calcium lanthanum telluride (CaLa2Te4) [P2/m, monoclinic]
functional: r2SCAN+rVV10
per-axis rms displacement of Ca atoms from equilibrium at 0 K: 0.055 angstrom
per-axis rms displacement of La atoms from equilibrium at 0 K: 0.039 angstrom
per-axis rms displacement of Te atoms from equilibrium at 0 K: 0.041 angstrom

intermetallic YbHg3 [P6_3/mmc, hexagonal]
functional: r2SCAN meta-GGA
per-axis rms displacement of Yb atoms from equilibrium at 0 K: 0.042 angstrom
per-axis rms displacement of Hg atoms from equilibrium at 0 K: 0.042 angstrom

lanthanum magnesium manganese oxide (La2MgMnO6) [R-3, rhombohedral]
functional: r2SCAN+U
per-axis rms displacement of La atoms from equilibrium at 0 K: 0.034 angstrom
per-axis rms displacement of Mg atoms from equilibrium at 0 K: 0.046 angstrom
per-axis rms displacement of Mn atoms from equilibrium at 0 K: 0.033 angstrom
per-axis rms displacement of O atoms from equilibrium at 0 K: 0.058 angstrom

Mn2ScInO6 [R3]
functional: r2SCAN+U
per-axis rms displacement of Mn atoms from equilibrium at 0 K: 0.038 angstrom
per-axis rms displacement of Sc atoms from equilibrium at 0 K: 0.040 angstrom
per-axis rms displacement of In atoms from equilibrium at 0 K: 0.033 angstrom
per-axis rms displacement of O atoms from equilibrium at 0 K: 0.054 angstrom